{"compound": "CSi7", "space_group": "P-4m2", "system": "neutral C vacancy, 32-atom cell", "method": "GGA-PBE", "density of electronic states g(E) within roughly 0.4 eV on either side of the Fermi level [states/eV per atom]": 0.103}
{"compound": "W₄Se₇Te", "space_group": "Pm", "method": "MACE-MPA-0+D3(BJ) (machine-learned potential)", "G_H [GPa]": 37.04, "E_Hill [GPa]": 93.79, "Poisson's ratio from the Hill-averaged bulk and shear moduli": 0.266}
{"compound": "yttrium scandium gallium nitride (Y₃Sc₂GaN₆)", "space_group": "P3m1", "system": "neutral Sc_Y defect (site 3 of 3), 36 atoms per supercell, pure elements as reference", "method": "SevenNet-0 (machine-learned potential)", "energy of formation [eV]": -0.5}
{"compound": "CeS", "space_group": "Fm-3m", "system": "(110) surface, 7.9 Å film", "method": "WC", "remark": "doubtful", "density of electronic states g(E) within roughly 0.2 eV on either side of the Fermi level [states/eV per atom]": 2.269}
{"compound": "strontium nickel arsenide (SrNi₂As₂)", "space_group": "I4/mmm", "system": "(100) face, 6.2 Å slab", "method": "GGA-PBE", "WF [eV]": 3.8}
{"compound": "Ti7CN6", "space_group": "R-3m", "system": "Zr substituting for Ti (site 2 of 4), 14.3% Zr", "method": "GGA-PBEsol", "lattice parameter a [Å]": 3.023, "unit-cell parameter c [Å]": 51.75, "mean distance between the dopant and its 6 nearest neighbours [Å]": 2.250, "ΔV_atom/V_atom [%]": 4.070}
{"compound": "tin platinum sulfide (SnPtS₄)", "space_group": "P2/m", "system": "freestanding sheet, 1L", "method": "DFT-LDA", "ionization energy [eV]": 6.2}
{"compound": "titanium molybdenum nitride (TiMoN₂)", "space_group": "P6̄m2", "system": "(112̄0) face, 4.3 Å slab", "method": "GGA-PBEsol", "γ_surf [J/m²]": 3.0}
{"compound": "La₂NP", "space_group": "R3̄m", "system": "Pr_La defect, 1 out of 14", "method": "GGA-PBE", "energy of substitution [eV]": -0.2}
{"compound": "indium gallium phosphide (In₃Ga₂P₅)", "space_group": "I4̄m2", "method": "GFN1-xTB (tight binding)", "bulk elastic modulus [GPa]": 72}
{"compound": "titanium chromium hydride (TiCrH)", "space_group": "Amm2", "system": "(010) face, 8.0 Å slab", "method": "GGA-PBEsol", "remark": "doubtful: it includes the strain energy of another functional's geometry", "γ_surf [J/m²]": 2.3}
{"compound": "calcium platinum oxide (CaPt₃O₄)", "space_group": "Pm3̄n", "method": "r2SCAN meta-GGA", "remark": "doubtful: it includes the strain energy of another functional's geometry", "formation energy from the elements [eV/atom]": -1.3}
{"compound": "AgCs₂SbCl₆ double perovskite", "system": "neutral v_Cl defect, 30 atoms/cell", "method": "GGA-PBEsol", "mean outward displacement of first-shell atoms from the defect site [Å]": -0.043, "maximum host-atom displacement [Å]": 0.338}
{"compound": "Zr₄CN₃", "space_group": "Pm3̄m", "method": "PW91", "energy of mixing ΔE_mix (reference states: ZrN and ZrC, both in space group Fm3̄m) [meV/atom]": -28.24}
{"compound": "As4P", "space_group": "Cm", "system": "neutral As vacancy (site 3 of 8), 30-atom cell", "method": "PBE+D3(BJ)", "mean outward displacement of first-shell atoms from the defect site [Å]": -0.051, "maximum host-atom displacement [Å]": 0.209}
{"compound": "Sr-Ru-Bi compound SrRuBi₂", "space_group": "C2/m", "system": "neutral v_Ru defect, 32 atoms/cell", "method": "GGA-PBEsol", "mean outward displacement of first-shell atoms from the defect site [Å]": -0.254, "maximum host-atom displacement [Å]": 0.282}